DFT results

[r²SCAN-D4//PBE0-D3(BJ)] gas-phase reaction BH3 → BH2 + H (remark: not checked against measurements): reaction enthalpy at 298 K = 421.3 kJ/mol
[PBEsol ΔSCF on r²SCAN+rVV10 geometries] bare TiN(100), O atom (bonded to H and C, and to Ti of the surface) of intact adsorbed CF3COOH, coverage 0.86 per nm² (remark: not checked against measurements; at best metastable, as a reacted form is lower): core-level O 1s binding-energy shift (relative to O bonded to H and C in gaseous CF3COOH, after adding the adsorbate-free surface's work function) = -4.80 eV
[ωB97M-V//ωB97X-D3(BJ)] gas-phase dissociation AlMe3(SMe2)⁺ → AlMe2(SMe2) + CH3⁺ (remark: not checked against measurements): dissociation energy at 0 K = 5.52 eV
[rev-vdW-DF2 on r²SCAN+rVV10 geometries] W single atom on pristine 1H-phase WS2 monolayer, free-standing (remark: the same calculation in r2SCAN+rVV10 missed its lab check; a lower state that displaces an atom of the sheet isn't counted): binding energy (at its deepest site, against the free atom, positive if bound) = 2.33 eV
[HISS] O2 molecule at an interstitial site in amorphous InGaZnO with an In:Ga:Zn ratio of 1:3:6, at a site beside a void where it rests at charge 0 as a triplet O2 molecule, with O bonded to no metal, and O bonded to no metal (remark: a learned potential made the glass; not checked against measurements, and a related check on crystals missed; one site in one model): effective correlation energy U = 0.13 eV
[LDA on r²SCAN+rVV10 geometries] K_Pb at the 180° (100) domain wall in tetragonal PbTiO3, with a and b clamped to SrTiO3, charge -1, defect at (0, 0, 0) of the non-polar parent's cell, one defect per 65 Å² of wall, wall moving held flat (remark: not checked against measurements; may not be converged with the cell's length): barrier for the same area of wall without the defect = 0.360 eV
[PBEsol ΔSCF on r²SCAN+rVV10 geometries] bare Ru(0001), N atom (in CH3N; bonded to C, and to 3 Ru of the surface) of the adsorbed product of the step NMe2* → NMe* + CH3* (earlier: NMe2 is adsorbed alone), coverage 0.99 per nm² (remark: not checked against measurements; the product may have lower forms): core-level N 1s binding-energy shift (relative to N bonded to H and 2 C in gaseous HNMe2, after adding the adsorbate-free surface's work function) = -1.71 eV
[harmonic transition-state theory on rev-vdW-DF2] decomposition of chemisorbed or physisorbed CH2CCCHCHCH to surface-bound CH2CCCHCHC and H on Al/Ir-terminated IrAl(110) (remark: this method missed its lab check on barriers): log10 of the forward rate constant in s⁻¹ (200 °C) = 5.1, log10 of the forward rate constant in s⁻¹ (300 °C) = 6.5, log10 of the forward rate constant in s⁻¹ (400 °C) = 7.5, log10 of the backward rate constant in s⁻¹ (300 °C, per site at unit coverages) = 5.5
[DFT-r2SCAN] Zn segregated at the Σ9 (221)[1-10] symmetric tilt grain boundary in fcc Cu, substituting for Cu 1.6 Å from the boundary plane, one solute atom per 0.77 nm² (remark: this method missed its lab check): segregation energy from a substitutional site in bulk Cu (negative if bound) = -0.05 eV
[transition-state theory on r²SCAN+rVV10] a-SiO2 with a surface OH coverage of 4.1 per nm², bis(cyclopentadienyl)ruthenium adsorbed on a full inhibitor layer of acetic acid (bound by AcOH + OH* → C2H3O2* + H2O; 3.4 per nm²), less one molecule per cell,, 1.45 nm² cell, gas at 10 Pa (remark: not checked against measurements; one patch of a glass that a learned potential made; the slab has a lower form; with estimated vibrations): log10 of the equilibrium fractional coverage by the intact molecule, ignoring reactions (250 °C) = -7.4
[DFT (LDA)] wurtzite-type ZnO with sodium substituted on 4.17% and scandium on 4.17% of the cation sites, stress-free, one quasi-random Zn44Na2Sc2O48 cell (remark: not checked against measurements): lattice constant a = 3.212 Å, lattice constant c = 5.157 Å
[DFT-HSE06] wurtzite GaN in P63mc, Ge on Ga's site next to a vacancy of Ga, charge 0, spin 1, about C1 symmetry, nucleus: Ga with 4 N at 1.92 to 1.95 Å, 1.93 Å from the atom with the most spin: quadrupole coupling eQVzz/h of ⁶⁹Ga = -12.1 MHz, field-gradient asymmetry η = 0.80, net spin on the atom (in its Voronoi cell) = -0.003 electrons, net s spin on the atom (in its PAW sphere) = -0.005 electrons, net p spin on the atom (in its PAW sphere) = -0.011 electrons, net d spin on the atom (in its PAW sphere) = 0.010 electrons
[RPBE on rescaled r²SCAN geometries] NbP in I41md, free-standing 0.99 nm diameter [100] nanowire, 16 atoms per repeat, as Nb8P8 (remark: another spin state competes): density of states at the Fermi level = 0.707 states/(eV atom)
[HSE06 ΔSCF on r²SCAN+rVV10 geometries] hydroxylated monoclinic ZrO2(-111) surface (4.5 bridging OH/nm²), surface O atom (bonded to H and 2 Zr; donating an H bond to O; 0.3 Å below the adsorbate-free surface's top heavy atom) beside intact adsorbed HCOOH, coverage 0.75 per nm² (remark: its lab check passed, but had no case like this; at best metastable, as a reacted form is lower; a bond of the surface opens): core-level O 1s binding energy (from the vacuum level of the adsorbate-free surface, calibrated to one measured line) = 535.34 eV, core-level O 1s binding-energy shift (relative to the substrate's own line) = 0.71 eV
[DFT-r2SCAN] amorphous In-Zn oxide (In:Zn = 1:1), O atom (bonded to 4 In and 1 Zn; to 3 In and 1 Zn without the defect; 1.66 Å from the defect) at an O vacancy (charge +2; the missing O was bonded to 2 In and 1 Zn; nearest metals In at 2.1 Å, Zn at 2.2 Å, In at 2.3 Å, Zn at 2.9 Å and In at 2.9 Å) (remark: such values missed their lab check; a learned potential made the glass): quadrupole coupling C_Q of ¹⁷O = -1.72 MHz, field-gradient asymmetry η = 0.60
[DFT-r2SCAN] non-crystalline In–Ga–Zn oxide with [In]:[Ga]:[Zn] = 3:1:1, In atom (bonded to 6 O; to 5 O without the defect; 2.98 Å from the defect) at interstitial H (charge -1; as a hydroxyl; nearest metals Zn at 2.5 Å, Ga at 2.5 Å, Zn at 2.5 Å, In at 2.6 Å and In at 2.8 Å) (remark: such values missed their lab check, which had only other elements; a learned potential made the glass; it may ionize in a larger cell; metals trap two of the electrons, and in HSE06 such forms are almost never as stable as charge +1; includes a lasting rearrangement of the glass): quadrupole coupling C_Q of ¹¹⁵In = -251 MHz, field-gradient asymmetry η = 0.83
[r²SCAN+rVV10] amorphous-state AlF3, reaction Al(acac)* + F* + Hacac(g) → Al(acac)2* + HF(g) at a top Al atom (originally bonded to 5 F), 1.39 nm² cell (remark: not checked against measurements; crowded by its periodic images; one site of one small amorphous model): reaction energy of the ligand's uptake = -0.58 eV
[ωB97M-V/C-PCM//B3LYP-D4] cleavage by aqueous H2SO4 of the Ti–N bond in a Ti(OH)3-NHTi(OH)3 cluster modeling the oxidized surface of titanium nitride, 3 further explicit waters, etchant at 1 mol/L, its parts already together, a path on which the metal first binds the new group (remark: this method missed its lab check; no saddle was found, so a constrained structure stands in for it; includes the metal's uptake of water; the metal may hold too few waters; forms with a further bridge, which can be much lower, were left out): Gibbs energy of the third transition state relative to the separated reactants (Ti-N breaks, 25 °C) = -81.7 kJ/mol
[r²SCAN+rVV10] (0001)-oriented α-Al2O3 with a hydroxylated surface, 15.3 bridge-bonded OH per nm², reaction O-H* + AlMe2Cl → O-AlMeCl* + CH4 (first ligand exchange), 1.37 nm² cell (remark: this method missed its lab check on barriers): activation barrier (from the adsorbed state) = 0.63 eV, transition-state energy (relative to the separated reactants) = -1.39 eV, reverse barrier (from the adsorbed products) = 1.46 eV
[ωB97M(2) with measured sublimation enthalpies and rev-vdW-DF2's formation energy of the solid] reaction [RuCl2(CO)3]2(g) + 5/3 Si3H8(g) → Ru2Si3(s) + 2 SiCl2(g) + 6 CO(g) + 20/3 H2(g) (remark: the same calculation in ωB97M-V missed its lab check): reaction enthalpy at 298 K = 0.82 eV
[transition-state theory on optB88-vdW//r²SCAN+rVV10] amorphous Si3N4 with 4.3 NH2 and 4.3 NH per 100 Å² of surface, reaction N-H* + MoOF4 → N-MoOF3* + HF at a full inhibitor layer of acetylacetone (enol) (bound by Hacac + NH2* → C5H7O2* + NH3; 3.4 per nm²), less one molecule per cell,, 1.16 nm² cell, gas at 10 Pa (remark: not checked against measurements; its edge-sharing tetrahedra may be unusually reactive; one patch of a glass that a learned potential made; the slab has a lower form; with estimated vibrations): log10 of the net rate per site in s⁻¹, ignoring competing reactions (250 °C) = -5.5, log10 of the net rate per site in s⁻¹, ignoring competing reactions (400 °C) = -4.4, log10 of the net rate per site in s⁻¹, ignoring competing reactions (550 °C) = -3.6
[r²SCAN+rVV10] single Ga atom on freestanding 1T-HfSe2 monolayer with one Se vacancy in the top Se layer (remark: this method missed its lab check): binding energy (at its deepest site, against the free atom, positive if bound) = 2.29 eV, energy relative to the free atom (at the transition state for passing through) = -0.18 eV, energy relative to bulk Ga (at its deepest site) = 0.75 eV, energy relative to bulk Ga (at the transition state for passing through) = 2.85 eV, energy relative to an adatom on the pristine sheet (at its deepest site) = -0.12 eV, energy relative to an adatom on the pristine sheet (at the transition state for passing through) = 1.98 eV
[LAK on r²SCAN geometries] a-InZnO (In:Zn = 1:5), O atom (bonded to 1 In and 3 Zn; 3.43 Å from the defect) at interstitial H (charge -1; as H on metal; nearest metals Zn at 1.6 Å, Zn at 1.7 Å, Zn at 2.7 Å, Zn at 2.8 Å and In at 2.8 Å) (remark: such values missed their lab check; a learned potential made the glass; usually not the lowest form at this charge): quadrupole coupling C_Q of ¹⁷O = 2.88 MHz
[optB88-vdW//rev-vdW-DF2] the reaction Mo(CO)* → Mo* + CO* on Si-terminated Mo3Si(110) (remark: the same calculation in rev-vdW-DF2 missed its lab check; an earlier saddle may be higher): activation barrier from the adsorbed reactant = 0.40 eV